| crystal | method | TS C···H distance (bond cleavage) [Å] | magnitude of the imaginary vibrational wavenumber at the saddle point, slab kept rigid [1/cm] | Bader charge on the adsorbate in the transition state (net) [e] | ΔE_ZPE‡ for the forward reaction [eV] |
|---|---|---|---|---|---|
| the reaction CH3CNHCH* → CH3CNHC* + H* on Ru(0001) | rev-vdW-DF2 | 1.55 | 834 | -0.60 | -0.17 |